Simulation summary

a-Al$_2$O$_3$ with a surface OH coverage of 7.2 per nm², reaction HexSH → C6H13S* + H* (by S-H scission; HexSH = hexanethiol), 1.11 nm² supercell | r2SCAN+rVV10 (remark: one patch of a glass that a learned potential made; the slab has a lower form) | Bader net atomic charge of the reacting Al at the saddle point: 2.57 e | Bader net atomic charge of the reacting O at the saddle point: -1.58 e | Bader net atomic charge of the reacting S at the saddle point: -0.62 e | Bader net atomic charge of the reacting H at the saddle point: 0.46 e